{"formula": "AgCuCdSiS4", "sg": "I-4", "case": "(103) surface, ending in S over Si, from the bulk band edges", "xc": "r2SCAN", "ionization potential [eV]": 5.6}
{"formula": "GaAlSb2", "sg": "P-4m2", "case": "(100) face, outermost layer AlSb, subsurface GaSb, from the bulk band edges", "xc": "r²SCAN+rVV10", "ionization potential [eV]": 4.8}
{"formula": "FeCrO3", "sg": "R-3", "case": "(0001) face, outermost layer Fe, subsurface 3 O, from the bulk band edges", "xc": "r²SCAN+U", "ionization potential [eV]": 4.9}
{"formula": "Sc2WO6", "sg": "P4_2/mnm", "case": "(100) face, outermost layer O, subsurface 2 O, from the bulk band edges", "xc": "HSE06", "ionization potential [eV]": 8.6}
{"formula": "AlMo4S8", "sg": "F-43m", "case": "(311) surface, ending in Mo (out of AlMo) over 2 S and Mo, from the bulk band edges", "xc": "r2SCAN", "ionization potential [eV]": 4.2}
{"formula": "Hf2Ru3Sb2", "sg": "R3m", "case": "(01-12) surface, ending in 2 Sb over 2 Ru, from the bulk band edges", "xc": "r2SCAN", "ionization potential [eV]": 4.5}
{"formula": "Sr6Ni5O15", "sg": "R32", "case": "(10-11) face, outermost layer O, subsurface SrO, from the bulk band edges", "xc": "r²SCAN+U", "ionization potential [eV]": 4.8}
{"formula": "BaMnSbF", "sg": "P4/nmm", "case": "(101) face, outermost layer Ba, subsurface MnF, from the bulk band edges", "xc": "HSE06", "ionization potential [eV]": 2.9}
{"formula": "BaCa(O2)2", "sg": "P-1", "case": "(001) surface, ending in O over Ba, from the bulk band edges", "xc": "r2SCAN", "ionization potential [eV]": 4.7}
{"formula": "Sr6BiFe(BO3)6", "sg": "R-3", "case": "(31-42) face, outermost layer 2 O, subsurface O, from the bulk band edges", "xc": "HSE06", "ionization potential [eV]": 6.0}
{"formula": "La3CoAlS7", "sg": "P6_3", "case": "(10-10) face, outermost layer a half-occupied layer of Co, subsurface S, from the bulk band edges", "xc": "HSE06", "ionization potential [eV]": 6.1}
{"formula": "stannite CuZn2InS4", "sg": "I-42m", "case": "(110) surface, ending in CuInS2 over S, from the bulk band edges", "xc": "r2SCAN", "ionization potential [eV]": 5.3}
{"formula": "LaMoO4", "sg": "C2/c", "case": "(11-1) face, outermost layer a half-occupied layer of O, subsurface Mo, O, O, La, O, O, La, O, O, Mo, 2 O and Mo, from the bulk band edges", "xc": "r²SCAN+U", "ionization potential [eV]": 6.0}
{"formula": "ZrSe2S", "sg": "P2_1/m", "case": "(100) face, outermost layer Se, subsurface S, from the bulk band edges", "xc": "r²SCAN+rVV10", "ionization potential [eV]": 5.5}
{"formula": "B-type Y2O3", "case": "(20-1) face, outermost layer O, subsurface O and 2 Y, from the bulk band edges", "xc": "HSE06", "ionization potential [eV]": 7.2}
{"formula": "GaTi2V2Se8", "sg": "Imm2", "case": "(001) surface, ending in 2 Se over 2 Se and 2 V, from the bulk band edges", "xc": "r2SCAN", "ionization potential [eV]": 5.5}